| Compound | Space group | Theory | Result |
|---|---|---|---|
| C<sub>5</sub>H<sub>3</sub>CoN<sub>8</sub>NaO<sub>2</sub> | C2/c, No. 15 | r²SCAN+rVV10 | main component V<sub>zz</sub> of the EFG tensor at Na -0.70 ×10²¹ V/m²; η<sub>Q</sub>(Na) 0.59; magnitude of C<sub>Q</sub>(Na) 1.76 MHz; highest Na NQR frequency 0.929 MHz; main component V<sub>zz</sub> of the EFG tensor at Co -10.2 ×10²¹ V/m²; η<sub>Q</sub>(Co) 0.30 |
| V3Ir2Ga3 | P-62m | r2SCAN | average atomic basin volume of vanadium from Bader analysis 10.0 Å^3; average atomic basin volume of iridium from Bader analysis 19.6 Å^3; average atomic basin volume of gallium from Bader analysis 15.8 Å^3 |
| Rb6OsP4 | P63mc | r²SCAN+rVV10 | net magnetic moment μ 0.00 μB per atom |
| B<sub>4</sub>Co<sub>4</sub>NbY | P4/mmm, No. 123 | r2SCAN | imaginary dielectric function ε<sub>2</sub> (interband only) at 3 eV 14; imaginary dielectric function ε<sub>2</sub> (interband only) at 5 eV 9.0 |